Computed values

Within DFT-LDA, polar orthorhombic (Pca21) Hf$_{0.5}$Zr$_{0.5}$O$_{2}$ ((101) film, +1% biaxial strain, Hf$_{16}$Zr$_{16}$O$_{64}$ SQS cell, homogeneous polarization switching with polar and spacer layers interchanged) (remark: the same calculation in r2SCAN+rVV10 missed its lab check; another path to the same state is lower; real films switch at far lower fields) is found to have an intrinsic coercive field from the maximum slope of the switching path, forward of 20.1 MV/cm and an E$_{c}$ (intrinsic, max. path slope, backward) of 19.7 MV/cm.
Within DFT-LDA, (Li, Hf)-codoped w-GaN with Li on 4.17% and Hf on 8.33% of cation sites (zero stress, single Ga$_{42}$Hf$_{4}$Li$_{2}$N$_{48}$ SQS, homogeneous polarization switching via the nonpolar h-BN-like phase) (remark: the same calculation in r2SCAN+rVV10 missed its lab check; real films switch at far lower fields) is found to have an intrinsic coercive field from the maximum slope of the switching path, forward of 31.8 MV/cm and an E$_{c}$ (intrinsic, max. path slope, backward) of 30.3 MV/cm.
Pca2₁ Hf$_{0.25}$Zr$_{0.75}$O$_{2}$ with 6.25% Si on the cation sites (zero stress, single Zr$_{23}$Hf$_{7}$Si$_{2}$O$_{64}$ SQS, homogeneous polarization switching via Pbcm, O ions crossing the cation planes) was studied in r2SCAN+rVV10 (remark: this method missed its lab check; a more distorted form of the stress-free polar phase is lower; real films switch at far lower fields), where its intrinsic coercive field from the maximum slope of the switching path, forward equals 18.7 MV/cm and its E$_{c}$ (intrinsic, max. path slope, backward) equals 18.2 MV/cm.
Hf$_{0.5}$Zr$_{0.5}$O$_{2}$ (polar orthorhombic Pca2₁) doped with Sr on 3.12% of the cation sublattice and charge-balanced by vacancies on 1.56% of O sites (ε = -2% (biaxial), (111) film, Zr$_{16}$Hf$_{15}$SrO$_{63}$ SQS supercell, uniform P reversal, oxygen moving across the cation planes via a Pbcm structure) was studied in r2SCAN meta-GGA (remark: the same calculation in r2SCAN+rVV10 missed its lab check; real films switch at far lower fields), where its intrinsic coercive field from the maximum slope of the switching path, forward equals 16.7 MV/cm and its E$_{c}$ (intrinsic, max. path slope, backward) equals 19.2 MV/cm.
Within r2SCAN+rVV10, Hf$_{0.5}$Zr$_{0.5}$O$_{2}$ (polar orthorhombic Pca2₁) doped with Ca on 6.25% of the cation sublattice and charge-balanced by vacancies on 3.12% of O sites ((001) film, 0% biaxial strain, Hf$_{15}$Zr$_{15}$Ca$_{2}$O$_{62}$ SQS cell, homogeneous polarization switching via the tetragonal phase) (remark: this method missed its lab check; real films switch at far lower fields) is found to have an intrinsic coercive field from the maximum slope of the switching path, forward of 8.2 MV/cm and an E$_{c}$ (intrinsic, max. path slope, backward) of 1.7 MV/cm.
(Na, Y)-codoped w-ZnO with Na on 4.17% and Y on 4.17% of cation sites (zero stress, single Zn$_{44}$Na$_{2}$Y$_{2}$O$_{48}$ SQS, homogeneous polarization switching via the nonpolar h-BN-like phase) was studied in r2SCAN+rVV10 (remark: this method missed its lab check; real films switch at far lower fields), where its intrinsic coercive field from the maximum slope of the switching path, forward equals 14.3 MV/cm and its E$_{c}$ (intrinsic, max. path slope, backward) equals 14.0 MV/cm.
germanium-doped wurtzite ZnO (2.08% of the cation sites) with 2.08% compensating cation vacancies (zero stress, single Zn$_{46}$GeO$_{48}$ SQS, homogeneous polarization switching via the nonpolar h-BN-like phase) was studied in r2SCAN+rVV10 (remark: this method missed its lab check; real films switch at far lower fields), where its intrinsic coercive field from the maximum slope of the switching path, forward equals 16.4 MV/cm and its E$_{c}$ (intrinsic, max. path slope, backward) equals 16.4 MV/cm.
Within DFT-LDA, polar orthorhombic (Pca21) ZrO2 with Be on 3.12% of the cation sites and compensating vacancies on 1.56% of the O sites ((001) film at -2% biaxial strain, one quasi-random Zr31BeO63 cell, uniform polarization reversal with the polar and spacer layers swapping roles) (remark: the same calculation in r2SCAN+rVV10 missed its lab check; real films switch at far lower fields) is found to have an intrinsic coercive field from the maximum slope of the switching path, forward of 8.3 MV/cm and an E$_{c}$ (intrinsic, max. path slope, backward) of 9.8 MV/cm.
Pca21 HfO$_{2}$ with Se replacing 1.56% of the anions (mechanically free Hf$_{32}$O$_{63}$Se cell, single-domain switching by way of Pbcm, oxygen traversing the cation layers) was studied in r2SCAN meta-GGA (remark: the same calculation in r2SCAN+rVV10 missed its lab check; real films switch at far lower fields), where its intrinsic coercive field from the maximum slope of the switching path, forward equals 16.3 MV/cm and its E$_{c}$ (intrinsic, max. path slope, backward) equals 16.2 MV/cm.
wurtzite GaN with Gd on 33.3% of the cation sites ((0001) film at 0% biaxial strain, one quasi-random Ga32Gd16N48 cell, uniform polarization reversal through the layered hexagonal structure) was studied in r2SCAN meta-GGA (remark: the same calculation in r2SCAN+rVV10 missed its lab check; real films switch at far lower fields), where its intrinsic coercive field from the maximum slope of the switching path, forward equals 29.6 MV/cm and its E$_{c}$ (intrinsic, max. path slope, backward) equals 30.1 MV/cm.
Within r2SCAN+rVV10, polar orthorhombic (Pca21) HfO2 with Y on 6.25% of the cation sites and Nb on 6.25% of the cation sites ((001) film at -2% biaxial strain, one quasi-random Hf28Y2Nb2O64 cell, uniform polarization reversal through the tetragonal structure) (remark: this method missed its lab check; real films switch at far lower fields) is found to have an intrinsic coercive field from the maximum slope of the switching path, forward of 16.6 MV/cm and an E$_{c}$ (intrinsic, max. path slope, backward) of 17.2 MV/cm.
Within r2SCAN+rVV10, HfO$_{2}$ (polar orthorhombic, No. 29) doped with Al and V on 6.25% and 6.25% of the cation sites respectively (zero stress, single Hf$_{28}$Al$_{2}$V$_{2}$O$_{64}$ SQS, homogeneous polarization switching via Pbcm, O ions crossing the cation planes) (remark: this method missed its lab check; real films switch at far lower fields) is found to have an intrinsic coercive field from the maximum slope of the switching path, forward of 12.3 MV/cm and an E$_{c}$ (intrinsic, max. path slope, backward) of 13.4 MV/cm.
Hf$_{0.5}$Zr$_{0.5}$O$_{2}$ (polar orthorhombic Pca2₁) doped with Lu on 6.25% of the cation sublattice and charge-balanced by vacancies on 1.56% of O sites ((001) film, 0% biaxial strain, Hf$_{15}$Zr$_{15}$Lu$_{2}$O$_{63}$ SQS cell, homogeneous polarization switching via the tetragonal phase) was studied in DFT-LDA (remark: the same calculation in r2SCAN+rVV10 missed its lab check; real films switch at far lower fields), where its intrinsic coercive field from the maximum slope of the switching path, forward equals 10.4 MV/cm and its E$_{c}$ (intrinsic, max. path slope, backward) equals 8.8 MV/cm.
Within DFT-LDA, ZrO$_{2}$ (polar orthorhombic Pca2₁) doped with Sr on 6.25% of the cation sublattice and charge-balanced by vacancies on 3.12% of O sites (ε = -2% (biaxial), (111) film, Zr$_{30}$Sr$_{2}$O$_{62}$ SQS supercell, uniform P reversal, oxygen moving across the cation planes via a Pbcm structure) (remark: the same calculation in r2SCAN+rVV10 missed its lab check; real films switch at far lower fields) is found to have an intrinsic coercive field from the maximum slope of the switching path, forward of 13.3 MV/cm and an E$_{c}$ (intrinsic, max. path slope, backward) of 15.9 MV/cm.
polar orthorhombic (Pca21) HfO2 with Be on 3.12% of the cation sites and compensating vacancies on 1.56% of the O sites ((001) film at 0% biaxial strain, one quasi-random Hf31BeO63 cell, uniform polarization reversal through the tetragonal structure) was studied in r2SCAN+rVV10 (remark: this method missed its lab check; the tetragonal structure is distorted; real films switch at far lower fields), where its intrinsic coercive field from the maximum slope of the switching path, forward equals 12.8 MV/cm and its E$_{c}$ (intrinsic, max. path slope, backward) equals 13.5 MV/cm.
Within GGA-PBEsol, Hf$_{0.5}$Zr$_{0.5}$O$_{2}$ (polar orthorhombic Pca2₁) doped with Er on 6.25% of the cation sublattice and charge-balanced by vacancies on 1.56% of O sites ((111) film, +2% biaxial strain, Hf$_{15}$Zr$_{15}$Er$_{2}$O$_{63}$ SQS cell, homogeneous polarization switching via the tetragonal phase) (remark: the same calculation in r2SCAN+rVV10 missed its lab check; real films switch at far lower fields) is found to have an intrinsic coercive field from the maximum slope of the switching path, forward of 7.1 MV/cm and an E$_{c}$ (intrinsic, max. path slope, backward) of 6.8 MV/cm.